{"formula": "gaseous 2-C4F8", "case": "name: (E)-octafluoro-2-butene", "xc": "r2SCAN-D4//ωB97X-D3(BJ)", "remark": "this method's mean absolute error is over its lab check's limit", "IP_vert [eV]": 11.08}
{"formula": "gaseous CH2=NH", "case": "name: methanimine", "xc": "ωB97M-V//ωB97X-D3(BJ)", "IP_vert [eV]": 10.67, "adiabatic IE [eV]": 9.81}
{"formula": "gaseous Mo(CO)4(SMe2)", "case": "name: tetracarbonyl(dimethyl sulfide)molybdenum", "xc": "B2GP-PLYP-D3(BJ)//ωB97X-D3(BJ)", "remark": "not checked against measurements", "IP_vert [eV]": 7.74, "adiabatic IE [eV]": 7.50, "vertical first electron affinity [eV]": 1.10, "EA_ad [eV]": 1.27, "vertical photodetachment energy of the anion [eV]": 1.51}
{"formula": "gaseous GaMe2(CH2SiMe3)", "case": "name: dimethyl(trimethylsilylmethyl)gallium", "xc": "r2SCAN-D4//ωB97X-D3(BJ)", "remark": "this method's mean absolute error is over its lab check's limit", "IP_vert [eV]": 8.55}
{"formula": "gaseous Si(iPr)Cl2", "case": "name: dichloro(isopropyl)silicon", "xc": "CCSD(T)//ωB97X-D3(BJ)", "remark": "not checked against measurements", "IP_vert [eV]": 8.19, "adiabatic IE [eV]": 7.10, "vertical first electron affinity [eV]": 1.36, "vertical photodetachment energy of the anion [eV]": 2.99}
{"formula": "gaseous InFBr", "case": "name: bromofluoroindium", "xc": "CCSD(T)//ωB97X-D3(BJ)", "remark": "not checked against measurements", "IP_vert [eV]": 9.24, "adiabatic IE [eV]": 8.33, "vertical first electron affinity [eV]": 2.79, "EA_ad [eV]": 3.31, "vertical photodetachment energy of the anion [eV]": 3.69}
{"formula": "gaseous CaCl2", "case": "name: calcium dichloride", "xc": "B2GP-PLYP-D3(BJ)//ωB97X-D3(BJ)", "remark": "not checked against measurements", "IP_vert [eV]": 10.65, "adiabatic IE [eV]": 9.71, "vertical first electron affinity [eV]": 0.83, "EA_ad [eV]": 1.09, "vertical photodetachment energy of the anion [eV]": 1.33}
{"formula": "gaseous ZrCl3(OAc)", "case": "name: (acetato)trichlorozirconium", "xc": "r2SCAN-D4//ωB97X-D3(BJ)", "remark": "not checked against measurements", "IP_vert [eV]": 10.59, "adiabatic IE [eV]": 10.10, "vertical first electron affinity [eV]": 0.83, "EA_ad [eV]": 1.21, "vertical photodetachment energy of the anion [eV]": 1.70}
{"formula": "gaseous AlF3(PMe3)", "case": "name: trifluoro(trimethylphosphine)aluminium", "xc": "ωB97M-V//ωB97X-D3(BJ)", "remark": "not checked against measurements", "IP_vert [eV]": 10.65, "adiabatic IP (cation fragments into a weakly bound complex) [eV]": 9.04}
{"formula": "gaseous AlMe(NHMe)", "case": "name: methyl(methylamido)aluminium", "xc": "PBE0-D3(BJ)//ωB97X-D3(BJ)", "remark": "not checked against measurements", "IP_vert [eV]": 7.25, "adiabatic IE [eV]": 6.38, "vertical first electron affinity [eV]": 0.52, "EA_ad [eV]": 0.87, "vertical photodetachment energy of the anion [eV]": 1.12}
{"formula": "gaseous BMe2(OCH2CF3)", "case": "name: dimethyl(2,2,2-trifluoroethoxy)borane", "xc": "PBE0-D3(BJ)//ωB97X-D3(BJ)", "remark": "not checked against measurements", "IP_vert [eV]": 10.59, "adiabatic IE [eV]": 9.74}
{"formula": "gaseous Zn(SiMe3)", "case": "name: (trimethylsilyl)zinc", "xc": "ωB97M-V//ωB97X-D3(BJ)", "remark": "not checked against measurements", "IP_vert [eV]": 6.20, "adiabatic IE [eV]": 5.87, "vertical first electron affinity [eV]": 0.56, "EA_ad [eV]": 0.85, "vertical photodetachment energy of the anion [eV]": 1.08}
{"formula": "gaseous PbCl4", "case": "name: lead tetrachloride", "xc": "CCSD(T)//ωB97X-D3(BJ)", "remark": "not checked against measurements", "IP_vert [eV]": 12.04, "adiabatic IE [eV]": 11.12, "vertical first electron affinity [eV]": 2.74, "EA_ad [eV]": 3.67, "vertical photodetachment energy of the anion [eV]": 4.31}
{"formula": "gaseous SnH2Me2", "case": "name: dihydridodimethyltin", "xc": "CCSD(T)//ωB97X-D3(BJ)", "remark": "not checked against measurements", "IP_vert [eV]": 10.20, "adiabatic IE [eV]": 9.23}
{"formula": "gaseous InH2(SiMe3)", "case": "name: dihydrido(trimethylsilyl)indium", "xc": "CCSD(T)//ωB97X-D3(BJ)", "remark": "not checked against measurements", "IP_vert [eV]": 8.65, "adiabatic IP (cation fragments into a weakly bound complex) [eV]": 6.59, "vertical first electron affinity [eV]": 0.52, "EA_ad [eV]": 0.76, "vertical photodetachment energy of the anion [eV]": 1.27}
{"formula": "gaseous SnMe3(OiPr)", "case": "name: isopropoxotrimethyltin", "xc": "B2GP-PLYP-D3(BJ)//ωB97X-D3(BJ)", "remark": "not checked against measurements", "IP_vert [eV]": 9.04, "adiabatic IE [eV]": 8.46}
{"formula": "gaseous MoO2(OiPr)", "case": "name: isopropoxodioxomolybdenum", "xc": "ωB97M-V//ωB97X-D3(BJ)", "remark": "not checked against measurements", "IP_vert [eV]": 8.83, "adiabatic IE [eV]": 8.51, "vertical first electron affinity [eV]": 1.65, "EA_ad [eV]": 1.90, "vertical photodetachment energy of the anion [eV]": 2.02}
{"formula": "gaseous Zn(OAc)2", "case": "name: bis(acetato)zinc", "xc": "r2SCAN-D4//ωB97X-D3(BJ)", "remark": "not checked against measurements", "IP_vert [eV]": 9.69, "first adiabatic ionization energy (cation relaxes to a rearranged structure) [eV]": 9.66, "EA_ad [eV]": 0.55, "vertical photodetachment energy of the anion [eV]": 2.14}
{"formula": "gaseous BMe(OiPr)", "case": "name: isopropoxo(methyl)boron", "xc": "B2GP-PLYP-D3(BJ)//ωB97X-D3(BJ)", "remark": "not checked against measurements", "IP_vert [eV]": 7.12, "adiabatic IE [eV]": 5.37, "EA_ad [eV]": 0.06, "vertical photodetachment energy of the anion [eV]": 0.34}
{"formula": "gaseous Pt(OH)", "case": "name: hydroxoplatinum", "xc": "ωB97M-V//ωB97X-D3(BJ)", "remark": "not checked against measurements", "IP_vert [eV]": 9.14, "adiabatic IE [eV]": 9.07, "vertical first electron affinity [eV]": 1.67, "EA_ad [eV]": 1.70, "vertical photodetachment energy of the anion [eV]": 1.74}
{"formula": "gaseous TMCTS", "case": "name: 2,4,6,8-tetramethylcyclotetrasiloxane", "xc": "ωB97M-V//ωB97X-D3(BJ)", "IP_vert [eV]": 10.29, "adiabatic IE [eV]": 9.38}
{"formula": "gaseous Ru(NH2)", "case": "name: amidoruthenium", "xc": "r2SCAN-D4//ωB97X-D3(BJ)", "remark": "not checked against measurements", "IP_vert [eV]": 7.24, "adiabatic IE [eV]": 7.26, "vertical first electron affinity [eV]": 0.78}
{"formula": "gaseous GeCl3(dmae)", "case": "name: trichloro(2-dimethylaminoethoxy)germane", "xc": "PBE0-D3(BJ)//ωB97X-D3(BJ)", "remark": "not checked against measurements", "IP_vert [eV]": 9.82, "first adiabatic ionization energy (cation relaxes to a rearranged structure) [eV]": 7.62, "adiabatic EA (anion rearranges during geometry optimization) [eV]": 1.56, "vertical detachment energy (VDE) of the structurally rearranged anion [eV]": 3.00}
{"formula": "gaseous PbMe", "case": "name: methyllead", "xc": "PBE0-D3(BJ)//ωB97X-D3(BJ)", "remark": "not checked against measurements", "IP_vert [eV]": 6.78, "adiabatic IE [eV]": 6.77, "vertical first electron affinity [eV]": 0.64, "EA_ad [eV]": 0.68, "vertical photodetachment energy of the anion [eV]": 0.70}